Simulation summary

monoclinic CsCuCdSe2 (No. 12), neutral vacancy on the Cd sublattice (VCd), 30-atom cell, from the pure elements / LDA (remark: doubtful: it includes the strain energy of another functional's geometry) / formation energy E_f 1.57 eV
tetragonal La2SbTe3 (No. 129), neutral Sb-on-Te antisite defect (SbTe) (site 2 of 3), 24-atom cell, from the pure elements / PBEsol (remark: doubtful) / formation energy E_f 1.53 eV
VRuCoSi3 (R3m), neutral Co vacancy, 24-atom cell, from the pure elements / MS1 (remark: doubtful: it includes the strain energy of another functional's geometry) / formation energy E_f 2.86 eV
Au5In6Sb4 (P1), neutral Au vacancy (site 5 of 5), 30-atom cell, from the pure elements / PBEsol / formation energy E_f 1.02 eV